Simulation summary

amorphous SiO₂ surface with an OH density of 4.1 nm⁻², Si3H8 adsorbed, simulation cell cross-section 1.45 nm² / transition-state theory on ωB97M-V//r²SCAN+rVV10 (remark: not checked against measurements; one patch of a glass that a learned potential made; the slab has a lower form) / Arrhenius activation energy for molecular desorption (250 °C): 0.62 eV / log10 k_des (k_des in s⁻¹) for desorption of the intact molecule at 150 °C: 9.7 / log10 k_des (k_des in s⁻¹) for desorption of the intact molecule at 250 °C: 11.2 / log10 k_des (k_des in s⁻¹) for desorption of the intact molecule at 350 °C: 12.1 / log10 k_des (k_des in s⁻¹) for desorption of the intact molecule at 450 °C: 12.8